DFT results

r²SCAN predicts that Ti$_{4}$AlC$_{3}$ (P6$_{3}$/mmc) has a r2SCAN work of adhesion to Ru(0001) of 4.90 J/m2 and a ratio of work of adhesion to work of cohesion for the interface with Ru(0001) (DFT-r2SCAN) of 0.871.
r²SCAN predicts that Nb$_{5}$Al (C2/m) (partner: Ru(0001)) has a r2SCAN work of adhesion to Ru(0001) of 4.42 J/m2 and a ratio of work of adhesion to work of cohesion for the interface with Ru(0001) (DFT-r2SCAN) of 0.786.
r²SCAN gives TiNb$_{2}$C$_{2}$ (C2/c) a r2SCAN work of adhesion to Ru(0001) of 3.48 J/m2, an interfacial energy with Ru(0001) (r2SCAN) of 1.66 J/m2 and a ratio of work of adhesion to work of cohesion for the interface with Ru(0001) (DFT-r2SCAN) of 0.618.
r²SCAN gives TiIrGe (Pnma) a r2SCAN work of adhesion to Ru(0001) of 3.01 J/m2, an interfacial energy with Ru(0001) (r2SCAN) of 1.57 J/m2 and a ratio of work of adhesion to work of cohesion for the interface with Ru(0001) (DFT-r2SCAN) of 0.535.
r²SCAN gives magnesium zirconium trioxide (R$\bar{3}$) (partner: Ru(0001)) a r2SCAN work of adhesion to Ru(0001) of 0.42 J/m2, a ratio of work of adhesion to work of cohesion for the interface with Ru(0001) (DFT-r2SCAN) of 0.08 and an interfacial energy with Ru(0001) (r2SCAN) of 3.45 J/m2.
r²SCAN gives Nb5Al2C3 (R-3m) a r2SCAN work of adhesion to Ru(0001) of 5.25 J/m2 and a ratio of work of adhesion to work of cohesion for the interface with Ru(0001) (DFT-r2SCAN) of 0.933.